{"formula": "reaction Rh(Cp)* → Rh(cyclo[CCHCHCHCH])* + H* on Al/Rh-terminated RhAl(110) precovered with 4.9 AlCl per nm²", "case": "slab area 1.01 × 10⁻¹⁴ cm² per cell", "xc": "rev-vdW-DF2", "remark": "this method missed its lab check on clean surfaces' barriers; an adsorbed state may be short-lived", "ETS − EIS, with the adsorbed reactant as initial state [eV]": 1.47, "Ea of the reverse step, with the products adsorbed apart as the reference [eV]": 0.65}
{"formula": "rutile GeO2", "sg": "P4_2/mnm, no. 136", "case": "sulfur–vacancy pair moving on the oxygen sublattice, path: the lowest for long-range travel, charge 0", "xc": "DFT-r2SCAN", "remark": "not checked against measurements", "diffusion energy barrier [eV]": 3.61}
{"formula": "post-reactive complex for HfHI3 + SiH4 → HfH2I2 + SiH3I (ligand exchange, gas phase)", "case": "multiplicity = 1", "xc": "ωB97X-D3(BJ)", "Hf–I separation for the bond that undergoes scission in the reaction [Å]": 2.95, "Mayer bond order of the reaction's scissile Hf–I bond": 0.45, "Si–H separation for the bond that undergoes scission in the reaction [Å]": 2.78, "Mayer bond order of the reaction's scissile Si–H bond": 0.03, "distance between the Hf and H atoms that become bonded in the reaction [Å]": 1.85, "Mayer bond index of the Hf-H bond that the reaction creates": 0.94}
{"formula": "Si(CH3)3(N(C(CH3)(NCH3))(CH3))* → Si(CH3)2(N(C(CH3)(NCH3))(CH3))* + CH3* on Ni(111)", "xc": "harmonic transition-state theory on RPBE//rev-vdW-DF2", "common logarithm of the rate constant of the back reaction in s⁻¹ per site, at 300 °C and unit coverages": -4.7, "log10 of the reaction probability per incident gas molecule at 300 °C": -28.2}